DFT results

Crystal & Space group & System & Functional & Result \\
\hline
HfMoN2 & P-3m1 & -1.6% biaxial strain in the (11-20) plane & r2SCAN & electronic density of states near the Fermi level (within about 0.2 eV) 0.297 states/eV per atom; ⟨v_F⟩ 3.812 10⁵ m/s; ΔE vs. the undeformed cell 11.83 meV per atom; average in-plane stress (σ_xx + σ_yy)/2 (tensile > 0) -10.97 GPa \\
Hf₂CN & R-3m & +1% biaxial strain in the (11-20) plane & revTPSS & electronic density of states near the Fermi level (within about 0.2 eV) 0.226 states/eV per atom; ⟨v_F⟩ 8.980 10⁵ m/s \\